Computed values

InAs0.6875P0.3125–In0.8125Ga0.1875As heterointerface, (110) orientation, at the in-plane lattice constant of InAs0.6875P0.3125
functional: HSE06 + SOC
electron barrier from the first layer into the second: -0.128 eV
hole barrier from the first layer into the second: -0.120 eV
calculated first layer's gap: 0.606 eV
calculated second layer's gap: 0.358 eV